Calculated properties

W3Se2Te4 in P-6m2, Br substituting for Se, 1 in 8
functional: MS-B86bl
remark: doubtful: it includes the strain energy of another functional's geometry
substitution energy: 1.78 eV

Sn3O4 in P21/c, Pt substituting for Sn (6-fold site), 1 in 12
functional: HSE06
remark: doubtful: it includes the strain energy of another functional's geometry
substitution energy: 3.69 eV

trigonal Hf₅Mo₅Ge₆ in P321, #150, Al incorporated on the Ge sublattice (Al_Ge) (next to 2 Ge, 5 Hf and 4 Mo), 1 out of 12
functional: SG4
remark: doubtful: it includes the strain energy of another functional's geometry
substitution energy: 0.75 eV

trigonal TaSn₂S₄Se₂ in P3̄m1, #164, Pb incorporated on the Sn sublattice (Pb_Sn), 1 out of 8
functional: HSE06+D3(BJ)
remark: doubtful: it includes the strain energy of another functional's geometry
substitution energy: 1.59 eV

hexagonal InVSe₂ in P6̄m2, #187, Cd incorporated on the In sublattice (Cd_In), 1 out of 9
functional: PBEsol
substitution energy: 0.14 eV

tetragonal Hf₂GaAs₃ in P4̄m2, #115, Hg incorporated on the Ga sublattice (Hg_Ga), 1 out of 8
functional: r2SCAN
substitution energy: 1.10 eV

In6P3As2Sb in P1, Ge substituting for As, 1 in 6
functional: r2SCAN
substitution energy: 1.46 eV

In7GaTe4Se4 in Pm, S substituting for Te (site 1 of 4), 1 in 8
functional: PET-OMat-S (machine-learned potential)
remark: doubtful: it includes the strain energy of another functional's geometry
substitution energy: -0.48 eV

orthorhombic ordered ScAs₀.₂₅Sb₀.₇₅ in Cmmm, #65, Bi incorporated on the As sublattice (Bi_As), 1 out of 4
functional: PET-OMat-S (machine-learned potential)
substitution energy: 1.31 eV

trigonal Rh₃Ge₂ in P3̄m1, #164, Sn incorporated on the Ge sublattice (Sn_Ge), 1 out of 12
functional: N12
remark: doubtful: it includes the strain energy of another functional's geometry
substitution energy: 0.73 eV

Ba3Hf2BiO9 in P-3, Y substituting for Ba (site 2 of 2), 1 in 9
functional: r2SCAN
substitution energy: -1.06 eV

tetragonal AgIn₅S₄Se₄ in P4̄2m, #111, Zn incorporated on the In sublattice (Zn_In) (next to 2 S and 2 Se), 1 out of 10
functional: PBEsol
substitution energy: 0.27 eV

tetragonal Rb₂KNbO₄ in I4̄2m, #121, Ba incorporated on the K sublattice (Ba_K), 1 out of 4
functional: r²SCAN+rVV10
substitution energy: -0.34 eV

Sr5Pb3F in Fmmm, N substituting for F, 1 in 4
functional: r2SCAN
substitution energy: 6.10 eV

tetragonal Ba₃LaTi₄O₁₂ in P4/mmm, #123, Hf incorporated on the Ba sublattice (Hf_Ba) (site 2 of 3), 1 out of 6
functional: PBEsol
substitution energy: 2.45 eV

C54 TiSi₂, Mg incorporated on the Si sublattice (Mg_Si), 1 out of 24
functional: PET-OMat-S (machine-learned potential)
substitution energy: 1.45 eV

monoclinic Sr₃Mg₂In₉ in C2/m, #12, Ge incorporated on the In sublattice (Ge_In) (8-fold site), 1 out of 18
functional: PBEsol
substitution energy: 0.27 eV

monoclinic Sb₃AsS₆ in P2₁/m, #11, Bi incorporated on the S sublattice (Bi_S) (site 3 of 6), 1 out of 24
functional: r²SCAN+D3(BJ)-ATM
substitution energy: 1.46 eV

HfZrCr4 in F-43m, Sc substituting for Hf, 1 in 4
functional: PET-MAD-S 1.6 (machine-learned potential)
substitution energy: 0.44 eV

orthorhombic HfGeSi₂O₈ in Cmm2, #35, N incorporated on the O sublattice (N_O) (next to 1 Ge, 1 Hf and 1 Si), 1 out of 16
functional: HSE06
substitution energy: 4.99 eV

cubic HfFe₄Pt in F4̄3m, #216, Ti incorporated on the Hf sublattice (Ti_Hf), 1 out of 4
functional: r2SCAN
remark: doubtful
substitution energy: 0.31 eV

tetragonal Ti₃WZn₂ in P4/mmm, #123, Ga incorporated on the Zn sublattice (Ga_Zn), 1 out of 8
functional: r²SCAN+rVV10
substitution energy: -0.84 eV

D022 VAl₃, Ca incorporated on the vanadium sublattice (Ca_V), 1 out of 9
functional: PET-OMat-S (machine-learned potential)
substitution energy: 2.13 eV

rhombohedral Ag₂PbSnCl₆ in R3, #146, I incorporated on the Cl sublattice (I_Cl) (site 1 of 2), 1 out of 24
functional: optB86b-vdW
remark: doubtful: it includes the strain energy of another functional's geometry
substitution energy: 0.57 eV